Formula; Symmetry; Case; Method; Remark; Result
interstitial H in amorphous In-Sn-Zn oxide (In:Sn:Zn = 4:1:1); -; mean over sites; HISS; "a learned potential made the glass; not checked against measurements; in r2SCAN it would probably ionise first at some sites; a larger cell would probably lower r2SCAN's barrier at some sites"; smallest activation energy for an elementary H jump between metal cations, charge state -1 0.84 eV
monoclinic HfO2; P2_1/c, No. 14; Sc–N complex (Sc_Hf–N_O), minimum-energy configuration at every charge state; HSE06 hybrid DFT; "the spin is unsure; not checked against measurements"; "ΔEf (q = +2, EF = E_VBM) at a hydrostatic volume change ΔV/V0 = -1.5% 28 meV; ΔEf (q = +2, EF = E_VBM) at a hydrostatic volume change ΔV/V0 = +1.5% -52 meV; change in defect formation energy at -2% biaxial strain in the (001) plane for charge state +2, with the Fermi level at the VBM -55 meV; change in defect formation energy at +2% biaxial strain in the (001) plane for charge state +2, with the Fermi level at the VBM -139 meV; ΔE^f (q = +2, EF = Ev, σ ∥ [100], ε = -1%) 18 meV; ΔE^f (q = +2, EF = Ev, σ ∥ [100], ε = +1%) -24 meV"
cubic La2O3; -; Pd at an interstitial site; DD-RSH-CAM; "a lower state may be missing; this method missed its lab check on levels"; "zero-phonon line energy E_ZPL for capture of a hole by the defect with charge 0 3.23 eV; reorganization energy for hole capture by the q = 0 defect 1.49 eV; Eem (radiative h⁺ capture, initial charge 0) 1.74 eV; emission FWHM at 300 K for hole capture in charge state 0 0.71 eV"
near-interface V_O–H defect in the a-Al2O3/β-Ga2O3(-201) stack; -; at a depth of 5.0 Å in amorphous Al2O3 from interface 1; HSE06 hybrid DFT; "one site in one model; a lower structure may be missing; the passivant doesn't stay bonded at the defect; not checked against measurements"; "binding energy (positive if bound) relative to interstitial H 5.3 Å into the amorphous Al2O3 (Fermi level at the VBM of β-Ga2O3) -1.23 eV; binding energy (positive if bound) relative to interstitial H 5.3 Å into the amorphous Al2O3 (Fermi level at mid-gap of β-Ga2O3) -1.23 eV"
amorphous In-Ga-Zn oxide (In:Ga:Zn = 3:1:1); -; "In atom (neighbours O at 2.06, 2.13, 2.13, 2.14 and 2.23 Å; nearest metal In at 3.14 Å; 2.22 Å from the defect) at an O vacancy (charge +2; the missing O was bonded to 2 In and 1 Ga; nearest metals Ga at 2.1 Å, In at 2.2 Å, In at 2.3 Å, In at 3.1 Å and Zn at 3.4 Å)"; HSE06 ΔSCF on r2SCAN geometries; "not checked against measurements; a learned potential made the glass; without the cell's charged background, about 0.2 eV higher per unit of positive charge"; In 3d XPS binding energy shift vs. the mean over In atoms in the defect-free film 0.23 eV
α-cristobalite SiO2(101) with 4.9 single silanols per nm²; -; "reaction O-Sb(OEt)2* + H2O + H2O → O-Sb(OH)(OEt)* + EtOH + H2O (co-reactant's ligand exchange; following O-H* + Sb(OEt)3 → O-Sb(OEt)2* + EtOH; the grafted Sb is bonded to one O of the surface), 1.63 nm² cell"; r2SCAN+rVV10; this method missed its lab check on barriers; "activation energy from the adsorbed state 0.77 eV; saddle-point energy relative to the separated reactants -0.61 eV; Ea,rev (from adsorbed products) 0.11 eV; overall reaction barrier, maximum energy rise from any state to a subsequent state, including product desorption 1.62 eV"
Zr; P63/mmc; dissolved K; PBEsol on r2SCAN geometries; the same calculation in r2SCAN missed its lab check on differences between solutes; equilibrium activation enthalpy of vacancy-assisted diffusion, with its most stable site as the zero of energy 2.52 eV
1T-HfS2-monolayer-supported Zn2 cluster; -; putative global minimum, unreacted with the surface; rev-vdW-DF2; the same calculation in r2SCAN+rVV10 missed its lab check; "per-atom dissociation energy of the supported cluster into isolated adatoms 0.07 eV; single-atom removal energy, referenced to an isolated adatom on the surface 0.13 eV; ΔE per atom relative to bulk metal 0.88 eV; average binding energy per atom of the supported cluster, free-atom reference (positive = bound) 0.23 eV"